Within r2SCAN+rVV10, Tl6BrCl5 (C2/m) is found to have an electrons per atom (filled shells, Tl 6s) of 1.9, a band centre from the valence band top (filled shells, Tl 6s) of -3.69 eV, an electrons per atom (filled shells, Tl 6p) of 0.8, an electrons per atom (filled shells, Br 4p) of 5.3, a band centre from the valence band top (filled shells, Br 4p) of -1.96 eV and an electrons per atom (filled shells, Cl 3p) of 5.4.

Zr₃NbIn₂ (Cmmm, No. 65) was studied in DFT-r2SCAN, where its nearest neighbours (Zr–Nb) equals 2.95 Å and its nearest neighbours (Zr–In) equals 3.02 Å.

Within DFT-r2SCAN, KTlGeO₄ (P2₁/m, No. 11) is found to have a r2SCAN gap without the coupling of 1.63 eV.

Within DFT-r2SCAN, LaMg3Co (P21/m) is found to have a unscreened plasma energy of free electrons of 2.42 eV, a least unscreened plasma energy over polarisations of 1.91 eV, a lowest plasmon of 12.75 eV, a plasmonic quality −ε1/ε2 at 633 nm of 0.33, a sunlight absorbed by an opaque piece of 36 % and a daylight through a 10 nm film of 21 %.